DFT results

PBE+D3(BJ) run on 4H-SiC, neutral C-on-Si antisite defect (CSi) (site 1 of 2), C-rich limit, 32-atom supercell finished: defect formation energy = 3.27 eV
PBE+D3(BJ) run on TaMoS2Te2 [P-6m2], As substituting for S (AsS), substitution level 1/8 finished: length of lattice vector a = 3.405 Å, c-axis length = 12.63 Å, doped-site bond distance d_avg, averaged over the 3 nearest neighbours = 2.597 Å, atomic volume change ΔΩ/Ω_0 = 0.274 %
MACE-MPA-0 (machine-learned potential) run on RuFe2Ni [P4/mmm] (remark: without LO-TO splitting) finished: highest-frequency Γ mode without LO–TO splitting = 208 cm-1
DFT-PBE run on (1 0 0) wurtzite-derived ZnSiN2 surface, film thickness 5.2 Å (remark: doubtful: it includes the strain energy of another functional's geometry) finished: specific surface energy = 1.93 J/m2